{"formula": "Ca4SeTe3", "sg": "Cmmm", "xc": "DFT-r2SCAN", "transverse acoustic velocity v_T in polycrystalline form [km s⁻¹]": 2.605, "Debye temperature from elastic constants [K]": 273.4}
{"formula": "CdSiN2", "sg": "I-42d", "case": "-1.2% biaxial strain in the (001) plane", "xc": "DFT-HSE06", "remark": "without LO-TO splitting", "maximum zone-center phonon frequency (no LO-TO splitting) [cm^-1]": 935}
{"formula": "Sn5SSe3Te", "sg": "R3m", "xc": "N12", "remark": "doubtful: the gap is so narrow that the bands may be inverted", "hole effective mass (harmonic mean over directions) [m_e]": 0.184}
{"formula": "Mg2Ag2PdSn", "sg": "Cm", "xc": "DFT-PBEsol", "remark": "doubtful: the reference from which the result counts may be unsound", "energy of mixing ΔE_mix (reference states: Mg2Pd3Sn and Mg2Ag3Sn, both in space group P-3m1) [meV per atom]": -13.52}
{"formula": "W2TaVC4", "sg": "R-3m", "xc": "MACE-MPA-0 (machine-learned potential)", "formation enthalpy [eV atom⁻¹]": -0.19}
{"formula": "BeHgMnTe3", "sg": "Imm2", "xc": "GAM", "remark": "not the ground state", "net magnetization [μ_B/atom]": 0.83}
{"formula": "AgAuO2", "sg": "Cmcm", "xc": "DFT-HSE06", "formation enthalpy [eV atom⁻¹]": 0.07}
{"formula": "Al4Te4BrClI2", "sg": "P1", "xc": "HSE06+D3(BJ)", "V/N [A^3/atom]": 32.8}
{"formula": "W2IrRu", "sg": "I4/mmm", "xc": "DFT (LDA)", "formation enthalpy [eV atom⁻¹]": -0.14}
{"formula": "Cd5ZnTeS3Se2", "sg": "Cm", "xc": "mBEEF", "remark": "doubtful: it includes the strain energy of another functional's geometry", "formation enthalpy [eV atom⁻¹]": -0.67}
{"formula": "B6P5N", "sg": "P-62m", "xc": "r2SCAN+rVV10", "calculated E_gap [eV]": 0.55}
{"formula": "Sr3CaSb8", "sg": "Cm", "xc": "DFT-HSE06", "V/N [A^3/atom]": 31.5}
{"formula": "Cd2Zn2STe2Se", "sg": "Pm", "xc": "DFT-HSE06", "calculated E_gap [eV]": 1.04}
{"formula": "CeMnSi", "sg": "P4/nmm", "xc": "PET-OMat-S (machine-learned potential)", "V/N [A^3/atom]": 18.6}
{"formula": "Ba2Zn2Al", "sg": "Immm", "xc": "DFT-PBEsol", "minimum optical phonon frequency ω_min at the Γ point (imaginary modes negative) [cm^-1]": 55.11}
{"formula": "TiCrRu5Ir", "sg": "Amm2", "case": "at p = 12 GPa", "xc": "DFT-PBEsol", "V/N [A^3/atom]": 13.0}